Calculated properties

r2SCAN+rVV10 run on a free-standing (101) film of 8 cation layers cut from polar orthorhombic (Pca21) HfO2, polar axis c, at +3% biaxial strain, bare (remark: not checked against measurements; includes the effect of the field from its faces' net charge; it may have no barrier to the lower form; only metastable) finished: energy relative to the most stable structure found for this film = 61 meV per cation
r2SCAN+rVV10 run on isolated slab with 8 metal-atom layers built from bulk ferroelectric Pca21 Hf0.5Zr0.5O2 in the (011) orientation, polar c axis, alternating Hf and Zr planes, 1×2 supercell, 3 F⁻ adsorbed on the positive surface and 3 O replaced by F on the negative surface per 75 Å² cell (remark: not checked against measurements; includes the effect of the field from its faces' net charge; it may have no barrier to the lower form; only metastable) finished: energy relative to the most stable structure found for this film = 9 meV per cation